DFT results

Formula & Symmetry & Case & Theory & Relative volume variation [%] \\
\hline
Cr$_3$Mo$_3$Si$_2$ & R$\bar{3}$, #148 & at 7.5 gigapascals & r²SCAN & -2.649 \\
Y3CoZn2 & P4/mmm & at 2 GPa & GGA-PBEsol & -2.507 \\
Fr$_4$K$_2$ICl$_5$ & P$\bar{3}$m1, #164 & at 2 gigapascals & HSE & -11.07 \\
HfZrTi$_6$Mn$_4$ & I4/mmm, #139 & at 20 gigapascals & r²SCAN & -10.94 \\
Ge$_2$HgS$_2$Te & P$\bar{3}$m1, #164 & at 3 gigapascals & r²SCAN & -4.133 \\
CuPt-ordered GaP$_{0.5}$As$_{0.5}$ & - & at 1.5 gigapascals & r²SCAN & -1.788 \\
FeCoNi$_3$ & R3m, #160 & at 16 gigapascals & r²SCAN & -6.394 \\
PtCuAl6 & P4/mmm & at 12 GPa & r²SCAN & -8.140 \\
NbW3S7Se & P3m1 & at 4 GPa & rev-vdW-DF2 & -6.280 \\
Pt$_2$Au$_3$ & R$\bar{3}$m, #166 & at 2 gigapascals & r²SCAN & -0.979 \\
AgCu$_7$ & P$\bar{6}$m2, #187 & at 3 gigapascals & r²SCAN & -2.251 \\
MgLa$_2$CoC & P4/mmm, #123 & at 6 gigapascals & r²SCAN & -6.832 \\
HgSnSeTe & P6$_3$mc, #186 & at 1.5 gigapascals & r2SCAN+rVV10 & -5.619 \\
Ir$_3$Co$_4$Rh & P4mm, #99 & at 3 gigapascals & r²SCAN & -1.087 \\
Pt$_2$Si$_3$ & P6$_3$/mmc, #194 & at 4 gigapascals & r²SCAN & -2.092 \\
Zr$_9$Pd$_{11}$ & I4/m, #87 & at 4 gigapascals & r²SCAN & -2.550 \\
Zr$_8$Cu$_2$AsP & P4/m, #83 & at 5 gigapascals & r²SCAN & -3.701 \\
MgTl$_2$CdF$_6$ & P4/mmm, #123 & at 3 gigapascals & HSE & -3.760 \\
MoReS$_4$ & P$\bar{6}$m2, #187 & at 1.5 gigapascals & r2SCAN+rVV10 & -3.007 \\
Al$_4$N$_2$AsSb & P3m1, #156 & at 15 gigapascals & GGA-PBEsol & -11.72 \\
AgCuIn & P$\bar{6}$m2, #187 & at 6 gigapascals & r²SCAN & -5.175 \\
CsZnCdBO$_3$Cl$_2$ & R3, #146 & at 0.5 gigapascals & HSE & -1.898 \\
Pd3Ni13 & P-6m2 & at 2.5 GPa & GGA-PBEsol & -1.101 \\
V3Mo2Cr4 & P-3m1 & at 20 GPa & r²SCAN & -6.647 \\